Calculated properties

Formula  Case  Theory  Remark  Thermodynamic threshold (T = 0 K) [eV]
e + HfCl2Br2 → Br + HfCl2Br+ + 2e (dissociative ionization, gas phase)  -  PBE0-D3(BJ)//ωB97X-D3(BJ)  not checked against measurements  12.19
gas-phase ion-pair formation e⁻ + Ta(O)Me → TaMe⁺ + O⁻ + e⁻  -  r2SCAN-D4//ωB97X-D3(BJ)  not checked against measurements  13.48
the gas-phase dissociative ionization e⁻ + GaEtCl → GaCl + C2H5⁺ + 2 e⁻  -  ωB97M-V//ωB97X-D3(BJ)  not checked against measurements  8.63
the gas-phase ion-pair formation e⁻ + InMe(PH3) → In(PH3)⁺ + CH3⁻ + e⁻  -  ωB97M-V//ωB97X-D3(BJ)  not checked against measurements  7.44
gas-phase dissociative electron attachment e⁻ + MoOCl(OtBu) → MoO(OtBu)⁻ + Cl  -  PBE0-D3(BJ)//ωB97X-D3(BJ)  not checked against measurements  3.54
gas-phase dissociative ionization e⁻ + InH2Me → InHMe + H⁺ + 2 e⁻  -  r2SCAN-D4//ωB97X-D3(BJ)  not checked against measurements  16.51
SiHCl2 + H⁻ channel of DEA to gaseous SiH2Cl2  -  PBE0-D3(BJ)//ωB97X-D3(BJ)  not checked against measurements  3.09
gas-phase ion-pair formation e⁻ + Zn(OMe) → Zn⁺ + OCH3⁻ + e⁻  -  CCSD(T)//ωB97X-D3(BJ)  not checked against measurements  9.09
CF3CO2⁻ + H dissociation channel of electron attachment to an isolated CF3COOH molecule  parent molecule: trifluoroacetic acid  r2SCAN-D4//ωB97X-D3(BJ)  not checked against measurements  0.33
e + TeHI → H + TeI+ + 2e (dissociative ionization, gas phase)  -  CCSD(T)//ωB97X-D3(BJ)  not checked against measurements  10.90
CHBr⁻ + H dissociation channel of electron attachment to an isolated CH2Br molecule  -  CCSD(T)//ωB97X-D3(BJ)  not checked against measurements  2.88
the gas-phase dissociative electron attachment e⁻ + GeCl2(NMe3) → GeCl2⁻ + NMe3  -  r2SCAN-D4//ωB97X-D3(BJ)  not checked against measurements  -0.35
gas-phase dissociative electron attachment e⁻ + CH2tBu → tBu + CH2⁻  parent molecule: neopentyl radical  B2GP-PLYP-D3(BJ)//ωB97X-D3(BJ)  not checked against measurements  3.41
gas-phase dissociative electron attachment e⁻ + AlCpCl → AlCp + Cl⁻  -  r2SCAN-D4//ωB97X-D3(BJ)  not checked against measurements  -0.50
e + CoOCl2 → Cl + CoOCl+ + 2e (dissociative ionization, gas phase)  -  B2GP-PLYP-D3(BJ)//ωB97X-D3(BJ)  not checked against measurements; a ground state's spin is unsure; spin-contaminated; an electronic state is unsure  13.00
the gas-phase dissociative electron attachment e⁻ + SeMe(iPr) → SeMe + iPr⁻  -  ωB97M-V//ωB97X-D3(BJ)  not checked against measurements  2.76